amorphous InGaZnO4 generated with a cooling rate of 3 K/ps, In atom (neighbours O at 2.04, 2.14, 2.28, 2.41 and 2.58 Å; H at 1.78 Å; nearest metal In at 3.14 Å; 1.78 Å from the defect) at an O vacancy holding one H (charge -1; as H on metal; the missing O was bonded to 2 In and 1 Zn; nearest metals Zn at 1.4 Å, Ga at 1.5 Å, In at 2.4 Å, Zn at 2.9 Å and Zn at 3.5 Å) by DFT-r2SCAN (remark: not checked against measurements; a learned potential made the glass; metals trap two of the electrons, and in HSE06 such forms are almost never as stable as charge +1; without the cell's charged background, about 0.2 eV higher per unit of positive charge; with the core hole its sign may differ) → In 1s BE shift (initial state only) vs. mean In BE of the defect-free film 0.42 eV, In 1s BE shift (initial state only, same atom, defective minus pristine) 0.44 eV